{"compound": "Sc2Se3", "space_group": "C2/m", "system": "Br on Se's site, site 4i at 0.26 0 0.75", "method": "r2SCAN with HSE06 band edges", "ε(+1/0) − E_v [eV]": 1.39, "E_c − ε(+1/0) [eV]": 0.01}
{"compound": "CuHg2BS4 (102) surface", "space_group": "I-4", "system": "terminated by 2 S, with CuHg2BS beneath, from the bulk band edges", "method": "DFT-HSE06", "electron affinity χ [eV]": 4.73}
{"compound": "BaP3", "space_group": "C2/m", "system": "O on P's site, site 8j at 0.08 0.27 0.71, in the growth that favours it most", "method": "r2SCAN+rVV10 with HSE06 band edges", "remark": "further charges may be stable", "defect formation energy at mid-gap [eV]": 2.38}
{"compound": "ordered Mg0.2Cd0.8Se (11-20) surface", "space_group": "R3m", "system": "MgCd4Se5-terminated, with MgCd4Se5 beneath, from the bulk band edges", "method": "r2SCAN+rVV10", "ionization energy [eV]": 6.02}
{"compound": "LiAsO3 (100) surface", "space_group": "C2/c", "system": "terminated by a half-occupied layer of Li, with O beneath, from the bulk band edges", "method": "DFT-HSE06", "ionization energy [eV]": 7.72}
{"compound": "w-AlN", "system": "beryllium atom occupying an aluminum lattice site neighboring a carbon atom occupying a nitrogen lattice site (Be_{Al}–C_{N})", "method": "PBE0", "remark": "Be_Al–C_N(+6) can rearrange into a lower defect; Be_Al–C_N(+6) may not be converged; Be_Al–C_N(+4) may not be converged", "ε(+6/+4) − E_v [eV]": 0.50}
{"compound": "Tm2Mn3Si5", "space_group": "P4/mnc", "system": "(110) surface, ending in Tm over Mn", "method": "DFT-r2SCAN", "work function [eV]": 3.50}
{"compound": "BaPdTe", "space_group": "I41md", "system": "iodine atom occupying a tellurium lattice site (I_{Te})", "method": "r2SCAN+rVV10 with HSE06 band edges", "ε(+1/0) − E_v [eV]": 1.07, "E_c − ε(+1/0) [eV]": 0.01}